Simulation summary

| Crystal | Symmetry | System | Functional | Remark | Result |
|---|---|---|---|---|---|
| gas-phase reaction GeF3Cl → GeF2Cl + F | - | - | ωB97M(2)//PBE0-D3(BJ) | - | bond dissociation enthalpy at 298 K 513.8 kJ/mol |
| adsorbed Mo(OH) on Mo(110) | - | - | r²SCAN+rVV10//rev-vdW-DF2 | the same calculation in rev-vdW-DF2 missed its lab check | formation energy (against Mo(s), H2O(g) and H2(g)) 0.06 eV |
| gaseous SiH3(CF3) | - | name: (trifluoromethyl)silane | B2GP-PLYP-D3(BJ)//ωB97X-D3(BJ) | the ion is at best metastable | adiabatic electron affinity -0.55 eV |
| a-Al2O3 with an OH site density of 7.2 sites/nm² | - | reaction O-H* + Mo(NMe2)4 → O-Mo(NMe2)3* + HNMe2 (Mo(NMe2)4 = tetrakis(dimethylamido)molybdenum) at a full inhibitor layer of bis(dimethylamino)dimethylsilane (bound by SiMe2(NMe2)2 + H* → SiC4H12N* + C2H7N; 1.8 per nm²), less one molecule per cell,, 10 Pa gas pressure, 1.11 nm² cell | transition-state theory on r²SCAN+rVV10 | not checked against measurements; an unconfirmed saddle; one patch of a glass that a learned potential made; the slab has a lower form; with estimated vibrations | log10 of the reverse rate constant in s⁻¹ (250 °C) 5.3; log10 of the reaction probability per collision (250 °C) -2.0 |
| *CHCHO → *C2H2 + *O over Ni(111) | - | - | harmonic transition-state theory on rev-vdW-DF2 | this method missed its lab check on barriers | log10 of the forward rate constant in s⁻¹ (200 °C) 3.0; log10 of the forward rate constant in s⁻¹ (300 °C) 4.7; log10 of the forward rate constant in s⁻¹ (400 °C) 5.8; log10 of the backward rate constant in s⁻¹ (300 °C, per site at unit coverages) -1.6 |
| Ruddlesden-Popper-type Sr3Zr2O7 | - | (001) film at +2% biaxial strain, space group Cmc21, the ideal Ruddlesden-Popper cell's axes a ≤ b, single domain at 0 K and fixed strain | DFT-LDA | not checked against measurements | mean static permittivity 29.9; static permittivity normal to the film 16.9; static permittivity along a 36.4; static permittivity along b 36.4; static permittivity along c 16.9 |
| one N atom + pristine 1L-MoS2 (1H phase, no substrate) | - | at a site where it displaces an atom of the sheet | r²SCAN+rVV10 | bonds of the sheet break open | distance from the sheet's mid-plane 1.16 Å; lateral distance from the defect's centre 1.79 Å; shortest distance from the guest N to the sheet's S 1.64 Å; shortest distance from the guest N to the sheet's Mo 2.14 Å |
| substitutional N at the O site in amorphous InGaZnO4 quenched at 3 K/ps | - | at an O site with original In–O bond lengths of 2.06, 2.09 and 2.10 Å | DD-PBE0 | a learned potential made the glass; not checked against measurements, and a related check on crystals missed; a single hole may be bound too weakly; one site in one model | transition level below conduction band (+1/0) 1.63 eV; transition level below conduction band (0/-1) 0.77 eV; transition level above valence band (+1/0) 1.95 eV; transition level above valence band (0/-1) 2.81 eV |
| WC | P-6m2 | O trapped at a vacancy of C, O next to 6 W and 8 C, including the vacancy's formation, O taken from H2O with release of H2, removed C referred to the pure element | RPBE on rescaled r²SCAN geometries | not checked against measurements | solution energy (without zero-point energy) 1.02 eV; solution energy (with zero-point energy from r2SCAN) 0.81 eV |
| reaction 4/3 Al(C2H5)3(g) + NiCp(NO)(g) → NiAl(s) + 1/3 AlCp(g) + 2/3 CpH(g) + 4 C2H4(g) + 5/3 H2(g) + NO(g) | - | - | ωB97M-V with measured sublimation enthalpies and rev-vdW-DF2's formation energy of the solid | this method missed its lab check | reaction enthalpy at 298 K 1.70 eV |
| a-SiO2 with an OH site density of 4.1 sites/nm² | - | reaction [C4H10O2Si]H* + HfCp(NMe2)3 → [C4H10O2Si]Hf(C5H5)(NMe2)2* + HNMe2 (HfCp(NMe2)3 = (cyclopentadienyl)tris(dimethylamido)hafnium) at a full inhibitor layer of butyltrihydroxysilane (bound by Si(nBu)(OH)3 + H* → SiC4H11O2* + H2O; 2.8 per nm²), less one molecule per cell,, 10 Pa gas pressure, 1.45 nm² cell | transition-state theory on r²SCAN+rVV10 | not checked against measurements; one patch of a glass that a learned potential made; the slab has a lower form; with estimated vibrations | log10 of the reverse rate constant in s⁻¹ (250 °C) 6.6; log10 of the reaction probability per collision (250 °C) 0.0 |
| one adsorbed Ir atom at an A-type step (square microfacet) of Ir(111) with an alternating Ir–Co step edge | - | - | GGA-PBEsol | the same calculation in r2SCAN+rVV10 missed its lab check on barriers; the adatom is metastable, as it's lower once it enters or rearranges the surface; the added element's arrangement is assumed | hopping barrier on the upper terrace 0.473 eV; hopping barrier along the step's foot 1.467 eV; barrier for descending the step by a hop, from its upper edge 0.758 eV; Ehrlich-Schwoebel barrier by a hop (descent saddle less terrace saddle) 0.008 eV; barrier for descending the step by exchange, from its upper edge 0.134 eV; Ehrlich-Schwoebel barrier by exchange (descent saddle less terrace saddle) -0.616 eV |